First-principles data

With r2SCAN, from the optical spectrum, we obtain for ZrCuSn2 [#129] (wavelength: 633, thickness: 10) a free-carrier plasma frequency ω_p of 4.41 eV.